Computed values

[HSE06-D3(BJ)//r²SCAN+rVV10] hydroxylated monoclinic HfO2(-111) with 2.3×10¹⁴ cm⁻² terminal and 2.3×10¹⁴ cm⁻² bridging OH groups, reaction O-H* + CoCp(CO)2 → O-Co(CO)2* + CpH (first ligand exchange), 1.31 nm² cell (remark: r2SCAN+rVV10 missed its lab check on barriers; a spin crossing wasn't calculated; its electronic state is in doubt; the barrier may be largely the molecule's release from another site): forward activation energy, maximum minimum-to-transition-state rise = 1.38 eV, ΔETS with reactants at infinite separation as reference = 0.32 eV, Ea,rev (largest minimum-to-saddle rise) = 0.44 eV
[rev-vdW-DF2//r²SCAN+rVV10] β-Si3N4(0001) with a mixed termination of 6.0 OH nm⁻² and 6.0 NH nm⁻², etch step (*N)2(*NH)SiF + HCl(g) → (*N)2SiClF···*NH2 (HCl adding across the Si-N back bond (to *NH)), 1.50 nm² cell (remark: r2SCAN+rVV10 missed its lab check on barriers; the surface is metastable, as it has a lower form): E(TS) − E(adsorbed reactants) = 1.13 eV
[RPBE//r²SCAN+rVV10] slab of Ge(111) whose top-layer atoms are each capped with one H, etch step (*Ge)3Ge(CH3) + H2O(g) → (*Ge)2Ge(CH3)(OH) + *GeH (H2O breaking the Ge-Ge back bond), 1.25 nm² cell (remark: r2SCAN+rVV10 missed its lab check on barriers): E(TS) − E(adsorbed reactants) = 2.44 eV, saddle-point energy relative to the separated-reactant asymptote = 2.48 eV, energy barrier for the reverse reaction = 0.99 eV, overall activation energy (maximum energy increase from any state to any subsequent state) = 2.48 eV
[r²SCAN+rVV10] uncovered In0.5Ga0.5As (110) crystal face, etch step *AsH + HCl(g) → Cl (on 1 In) + *AsH-H (HCl splitting its H-Cl bond; once the site has reacted with 1 HCl), 1.46 nm² cell (remark: not checked against measurements; a barrierless path may exist; the alloy is an ordered stand-in): E(TS) − E(adsorbed reactants) = 0.89 eV, saddle-point energy relative to the separated-reactant asymptote = 0.09 eV, energy barrier for the reverse reaction = 0.54 eV
[RPBE//r²SCAN+rVV10] bare α-Al2O3(0001), reaction SiCl4 → SiCl3* + Cl* (dissociative adsorption), 1.37 nm² cell (remark: r2SCAN+rVV10 missed its lab check on barriers): E(TS) − E(adsorbed reactants) = 1.01 eV, saddle-point energy relative to the reactant asymptote = 1.16 eV, backward energy barrier = 2.21 eV, overall activation energy (maximum energy increase from any state to any later state) = 1.16 eV
[rev-vdW-DF2//r²SCAN+rVV10] bixbyite In2O3(111) with a bridging hydroxyl coverage of 3.4 OH/nm², reaction O-SnMe(NMe2)2* + H2O → O-SnMe(NMe2)(OH)* + HNMe2 (co-reactant's ligand exchange; following O-H* + SnMe(NMe2)3 → O-SnMe(NMe2)2* + HNMe2; the grafted Sn is bonded to one O of the surface), 1.78 nm² cell (remark: r2SCAN+rVV10 missed its lab check on barriers; the barrier may be largely the molecule's release from another site): surface reaction barrier from the adsorbed reactant, E_act = 0.41 eV, ΔETS with reactants at infinite separation as reference = -0.32 eV, Ea,rev (from adsorbed products) = 0.37 eV, max(Ej − Ei) over all states i and later states j of the reaction path, including the desorbed state = 0.43 eV
[r²SCAN+rVV10] amorphous SiO2 with 4.1 OH per nm², reaction O-H* + O-SiHMe(OEt)* → (O)2SiHMe* + EtOH (later ligand exchange; following O-H* + SiHMe(OEt)2 → O-SiHMe(OEt)* + EtOH; the grafted Si is bonded to one O of the surface), 1.45 nm² cell (remark: this method missed its lab check on barriers; one patch of a glass that a learned potential made; the reference surface relaxed to a lower form): energy barrier = 1.39 eV, activation barrier for the reverse reaction, starting from the adsorbed products = 0.96 eV
[PBE0-D3(BJ) on r²SCAN+rVV10 geometries] a-Si:H with 10 at.% H (H12Si108 model), reaction Si-H + HBr → Si-Br + H2 of one molecule with one Si-H bond, at one 1.5 Å bond picked for a low product, with the attacked Si bonded to 1 H and 3 Si, and the leaving H to 1 Si (remark: barely checked against measurements; a learned potential made the glass; probably about 0.2 eV too low, to judge by coupled cluster on molecules): ETS − E(lowest state of the molecule beside the bond) = 0.74 eV
[rev-vdW-DF2//r²SCAN+rVV10] clean GaN(11-20), reaction C3H8(g) → CH(CH3)2* + H* (dissociative adsorption; CH(CH3)2 goes to the Ga atom and H to the N atom) at two bonded surface atoms (bare Ga and bare N), 1.14 nm² cell (remark: r2SCAN+rVV10 missed its lab check on barriers; a lower path may exist): E(TS) − E(adsorbed reactants) = 1.62 eV, saddle-point energy relative to the reactant asymptote = 1.21 eV, backward energy barrier = 1.96 eV, overall activation energy (maximum energy increase from any state to any later state) = 1.62 eV
[rev-vdW-DF2//r²SCAN+rVV10] unterminated a-InGaZnO4 slab, etch step Br2(g) → Br (on 1 In and 1 Zn) + Br (on 1 O) (Br2 breaking its Br-Br bond), 1.16 nm² cell (remark: not checked against measurements; a lower path may exist; one patch of a glass that a learned potential made): E(TS) − E(adsorbed reactants) = 0.46 eV, energy barrier for the reverse reaction = 0.07 eV
[RPBE//r²SCAN+rVV10] Si0.5Ge0.5(100)-(2×1), with one H on each dimer atom, etch step (*Si)Si(OH)3 + H2O(g) → *SiH + Si(OH)4(g) (H2O breaking the last Si-Si back bond; once the site has reacted with 2 H2O), at the Si that starts bonded to O at 1.63, O at 1.64, O at 1.64 and Si at 2.35 Å, whose 2.35 Å bond breaks, 1.22 nm² cell (remark: r2SCAN+rVV10 missed its lab check on barriers; one random arrangement of the alloy): E(TS) − E(adsorbed reactants) = 1.36 eV, saddle-point energy relative to the separated-reactant asymptote = 1.17 eV
[HSE06-D3(BJ)//r²SCAN+rVV10 with a ωB97M-V cluster correction] H/Si(100)-(2×1) with H-Si-Si-H dimers, etch step (*Si)2(*SiH)Si• + CH2F2(g) → (*Si)2(*SiH)SiF + CH2F(g) (the dangling bond taking F from CH2F2), 1.18 nm² cell (remark: r2SCAN+rVV10 missed its lab check on barriers; semilocal DFT tends to lower or remove radicals' barriers): E(TS) − E(adsorbed reactants) = 1.30 eV, saddle-point energy relative to the separated-reactant asymptote = 1.12 eV, Ea,rev (from adsorbed products) = 1.93 eV, max(E_later − E_earlier) over all pairs of states on the reaction pathway, desorption included = 1.30 eV
[RPBE//r²SCAN+rVV10] amorphous Ta2O5 surface with a coverage of 4.7 OH/nm², etch step HF(g) → F (on 1 Ta) + H (on 1 OH) (HF splitting its H-F bond, starting over Ta and O), 1.27 nm² cell (remark: not checked against measurements; one patch of a glass that a learned potential made; the surface is metastable, as it has a lower form): E(TS) − E(adsorbed reactants) = 0.69 eV, saddle-point energy relative to the separated-reactant asymptote = -0.01 eV, energy barrier for the reverse reaction = 0.15 eV
[RPBE//r²SCAN+rVV10] clean (110)-oriented GaP surface, reaction As(CH3)3(g) → As(CH3)2* + CH3* (dissociative adsorption; As(CH3)2 goes to the P atom and CH3 to the Ga atom) at two bonded surface atoms (bare Ga and bare P), 1.25 nm² cell (remark: r2SCAN+rVV10 missed its lab check on barriers; a higher saddle may lie on the way): E(TS) − E(adsorbed reactants) = 2.33 eV, saddle-point energy relative to the reactant asymptote = 2.07 eV, backward energy barrier = 2.10 eV
[RPBE//r²SCAN+rVV10] clean (111) surface of Cu, reaction SiH2* → SiH* + H* (further dissociation; following SiH4 → SiH3* + H* and then SiH3* → SiH2* + H*; the grafted Si is bonded to three Cu of the surface), 0.88 nm² cell (remark: not checked against measurements): energy barrier = 0.24 eV, activation energy for the back reaction = 0.23 eV
[PBE0-D3(BJ) on r²SCAN+rVV10 geometries] Nb2O5 (amorphous), reaction Nb-O + NH3 → Nb-NH2 + H-O of one molecule with one Nb-O bond, at one 2.01 Å bond picked as typical, with the attacked Nb bonded to 5 O, and the leaving O to 3 Nb at angles of 105° and 124° to the bond (remark: barely checked against measurements; a learned potential made the glass; other bonds change too; probably about 0.2 eV too low, to judge by coupled cluster on molecules; the search is unsure in glasses with a metal; includes the molecule's move from another atom, where it may react more easily): ETS − E(lowest state of the molecule beside the bond) = 1.74 eV
[r²SCAN+rVV10] (100) facet of LiF, ligand transfer F* + TiBr4 → Br* + TiFBr3, which hands Br to a top Li atom (originally bonded to 5 F), 1.18 nm² cell (remark: this method missed its lab check on barriers; a lower path may exist; the products lie above the transition state; the saddle covers only part of the step): reaction barrier with respect to the path's starting point = 0.13 eV, saddle-point energy relative to the separated reactants = -0.32 eV, largest cumulative energy rise from any state to a later one on the reaction and desorption pathway = 0.64 eV
[RPBE//r²SCAN+rVV10] adsorbate-free c(4×4)β GaAs(001), reaction SbH3(g) → SbH2* + H* (dissociative adsorption) at the two atoms of one dimer (bare As and bare As), the dimer is the middle one of its block, 1.28 nm² cell (remark: r2SCAN+rVV10 missed its lab check on barriers): surface reaction barrier from the adsorbed reactant, E_act = 1.25 eV, ΔETS with reactants at infinite separation as reference = 1.41 eV, overall activation energy, largest rise from any state to a later one = 1.41 eV
[RPBE//r²SCAN+rVV10] GaSb(110) surface without adsorbates, reaction GeH4(g) → GeH3* + H* (dissociative adsorption; GeH3 goes to the Ga atom and H to the Sb atom) at two bonded surface atoms (bare Ga and bare Sb), 1.58 nm² cell (remark: r2SCAN+rVV10 missed its lab check on barriers): surface reaction barrier from the adsorbed reactant, E_act = 1.04 eV, ΔETS with reactants at infinite separation as reference = 1.17 eV, activation energy for the back reaction = 0.65 eV, overall activation energy, largest rise from any state to a later one = 1.17 eV
[RPBE//r²SCAN+rVV10] Ta(110) with 3.3×10¹⁴ Cl/cm² on its terrace, etch step *TaOCl + *Cl → TaOCl2(g) (the Ta is an adatom, and takes Cl from the terrace), 1.23 nm² cell (remark: not checked against measurements; a higher saddle may lie on the way): reaction barrier = 1.06 eV, reverse activation barrier relative to the adsorbed products = 0.07 eV
[r²SCAN+rVV10] hydrogen-covered germanium (001) 2×1 surface, reaction SiHCl3(g) + H* → SiHCl2* + HCl(g) (exchange with a surface group; the molecule's Si atom gives one of its own H atoms to the leaving group, and takes the surface's) at a surface Sn atom next to Ge, 2.56 nm² cell (remark: not checked against measurements): reaction barrier starting from an intermediate, E_act = 1.72 eV, ΔETS with reactants at infinite separation as reference = 1.37 eV, Ea,rev (from adsorbed products) = 1.12 eV, max(Ej − Ei) over all states i and later states j of the reaction path, including the desorbed state = 1.72 eV
[RPBE//r²SCAN+rVV10] clean rutile SnO2(110) surface, ligand transfer O* + PF5 → O-PF4* + F*, which hands F to a top Sn atom (originally bonded to 5 O), 1.29 nm² cell (remark: not checked against measurements; sensitive to the slab's thickness; the saddle may be that of another motion): forward activation barrier starting from the adsorbed reactant = -0.05 eV, saddle-point energy relative to the separated reactants = -0.42 eV, energy barrier for the back reaction = 0.14 eV, overall energy barrier (largest energy rise from any state to any later state) = 0.00 eV
[RPBE//r²SCAN+rVV10] a-HfF4, ligand transfer F* + HBr → Br* + HF, which hands Br to a top Hf atom (originally bonded to 6 F), 1.39 nm² cell (remark: r2SCAN+rVV10 missed its lab check on barriers; one site of one small amorphous model): forward activation barrier starting from the adsorbed reactant = 0.53 eV, saddle-point energy relative to the separated reactants = 0.69 eV, reverse activation barrier relative to the adsorbed products = 0.17 eV, largest cumulative energy rise from any state to a later one on the reaction and desorption pathway = 0.69 eV
[r²SCAN+rVV10] clean (110) surface of Nb, reaction SiH4 → SiH3* + H* (dissociative adsorption), 1.23 nm² cell (remark: this method missed its lab check on barriers; a lower path may exist; no saddle was found): barrier height with respect to the start of the path = 0.00 eV
[r²SCAN+rVV10] InAs(110) at zero adsorbate coverage, etch step (*As)2(*AsBr)InBr → the surface without it + InBr(g) (InBr leaving; once the site has reacted with 1 Br2), 1.57 nm² cell (remark: not checked against measurements; the products lie above the transition state; the saddle covers only part of the step): reaction barrier = 2.05 eV, largest cumulative energy rise from any state to a later one on the reaction and desorption pathway = 2.54 eV
[r²SCAN+rVV10] amorphous As2Se3, reaction As-Se + HF → As-F + H-Se of one molecule with one As-Se bond, at the bond with the lowest transition state found (remark: barely checked against measurements; a learned potential made the glass; probably about 0.2 eV too low, to judge by coupled cluster on molecules): ETS − E(lowest state of the molecule beside the bond) = 0.82 eV
[HSE06-D3(BJ)//r²SCAN+rVV10] diamond(100)-(2×1), with one H on each dimer atom, etch step (*C)2(*CH)CH + HF(g) + HF(g) → (*C)2(*CH)CF + HF(g) + H2(g) (HF replacing H, with a second HF as the proton's relay), 1.01 nm² cell (remark: r2SCAN+rVV10 missed its lab check on barriers; the saddle may be that of another motion): E(TS) − E(adsorbed reactants) = 3.48 eV, saddle-point energy relative to the separated-reactant asymptote = 3.01 eV, Ea,rev (from adsorbed products) = 2.59 eV